Within RPBE on r2SCAN geometries, Ni migration by the vacancy mechanism in Rh (Fm-3m) (on Rh's site, paired with a vacancy of Rh) (remark: the same calculation in r2SCAN missed its lab check on differences between solutes) is found to have an intrinsic diffusion activation energy (equilibrium vacancies) of 3.21 eV and an activation energy of diffusion at a fixed vacancy concentration of 1.46 eV.
Within optB86b-vdW on r2SCAN geometries, molybdenum vacancy migration in MoP (P-6m2, hexagonal) (self-diffusion, element-rich limits from the pure elements or the onset of spontaneous vacancy formation, other compounds neglected) (remark: the same calculation in r2SCAN missed its lab check; a structure wasn't relaxed in its final electronic state; a saddle isn't fully relaxed; diffusion in real samples may be far faster) is found to have a Mo-rich activation energy for diffusion via equilibrium vacancies of 6.22 eV and a P-rich activation energy for diffusion via equilibrium vacancies of 4.84 eV.
Co migration by the vacancy mechanism in Ti3SiC2 (P63/mmc) (on Si's site, paired with a vacancy of Si) was studied in RPBE on r2SCAN geometries (remark: the same calculation in r2SCAN missed its lab check; a lower path may be missing; diffusion in real samples may be far faster), where its activation energy of diffusion with equilibrium vacancies, referenced to bulk Si equals 2.64 eV.
Tungsten diffusion via vacancies in Ru (P6$_{3}$/mmc, hexagonal) (substitutional on the Ru site, paired with V_Ru) was studied in r2SCAN (remark: this method missed its lab check on differences between solutes), where its intrinsic diffusion activation energy (equilibrium vacancies) equals 5.15 eV and its activation energy of diffusion at a fixed vacancy concentration equals 2.33 eV.
Within optB86b-vdW on r2SCAN geometries, Mn migration by the vacancy mechanism in TiC (Fm-3m) (on C's site, paired with a vacancy of C, rich limits set by the pure elements or spontaneous vacancies, ignoring other compounds) (remark: the same calculation in r2SCAN missed its lab check; a lower path may be missing; diffusion in real samples may be far faster) is found to have a Ti-rich activation energy for diffusion via equilibrium vacancies of 1.34 eV and a C-rich activation energy for diffusion via equilibrium vacancies of 2.20 eV.
Within RPBE on r2SCAN geometries, copper diffusion via vacancies in AlRu (Pm-3m, cubic) (at an Al lattice site with a paired Al vacancy, rich limits bounded by the pure elements or by spontaneously forming vacancies, no competing compounds included) (remark: the same calculation in r2SCAN missed its lab check; a structure wasn't relaxed in its final electronic state; an upper bound; the vacancy wasn't relaxed in its final electronic state; diffusion in real samples may be far faster) is found to have a Ru-rich activation energy for diffusion via equilibrium vacancies of 5.07 eV and an Al-rich activation energy for diffusion via equilibrium vacancies of 6.34 eV.
Sodium diffusion via vacancies in CoSi$_{2}$ (Fm-3m, cubic) (at a Si lattice site with a paired Si vacancy, rich limits bounded by the pure elements or by spontaneously forming vacancies, no competing compounds included) was studied in r2SCAN (remark: this method missed its lab check; diffusion in real samples may be far faster), where its Co-rich activation energy for diffusion via equilibrium vacancies equals 2.46 eV and its Si-rich activation energy for diffusion via equilibrium vacancies equals 3.07 eV.
Al migration by the vacancy mechanism in Ta2N (P-31m) (on Ta's site, paired with a vacancy of Ta, rich limits set by the pure elements or spontaneous vacancies, ignoring other compounds) was studied in r2SCAN (remark: this method missed its lab check; diffusion in real samples may be far faster), where its Ta-rich activation energy for diffusion via equilibrium vacancies equals 5.96 eV and its N-rich activation energy for diffusion via equilibrium vacancies equals 4.42 eV.
Na migration by the vacancy mechanism in W (Im-3m) (on W's site, paired with a vacancy of W) was studied in optB86b-vdW on r2SCAN geometries (remark: the same calculation in r2SCAN missed its lab check on differences between solutes), where its intrinsic diffusion activation energy (equilibrium vacancies) equals 4.74 eV and its activation energy of diffusion at a fixed vacancy concentration equals 1.47 eV.
Within PBEsol on r2SCAN geometries, ruthenium diffusion via vacancies in WC (P-6m2, hexagonal) (at a C lattice site with a paired C vacancy, rich limits bounded by the pure elements or by spontaneously forming vacancies, no competing compounds included) (remark: the same calculation in r2SCAN missed its lab check; an upper bound; diffusion in real samples may be far faster) is found to have a W-rich activation energy for diffusion via equilibrium vacancies of 4.41 eV and a C-rich activation energy for diffusion via equilibrium vacancies of 4.90 eV.
Magnesium diffusion via vacancies in Al$_{3}$Ti (I4/mmm, tetragonal) (at an Al lattice site with a paired Al vacancy, rich limits bounded by the pure elements or by spontaneously forming vacancies, no competing compounds included) was studied in optB86b-vdW on r2SCAN geometries (remark: the same calculation in r2SCAN missed its lab check; an upper bound; diffusion in real samples may be far faster), where its Ti-rich activation energy for diffusion via equilibrium vacancies equals 2.62 eV and its Al-rich activation energy for diffusion via equilibrium vacancies equals 3.16 eV.
Aluminum diffusion via vacancies in NiSi (Pnma, orthorhombic) (substitutional on the Si site, paired with a Si vacancy, b < a < c setting, chemical potentials limited by the elemental phases or spontaneous vacancy formation, competing compounds neglected) was studied in RPBE on r2SCAN geometries (remark: the same calculation in r2SCAN missed its lab check; an upper bound; diffusion in real samples may be far faster), where its Ni-rich activation energy for diffusion via equilibrium vacancies equals 1.95 eV and its Si-rich activation energy for diffusion via equilibrium vacancies equals 2.88 eV.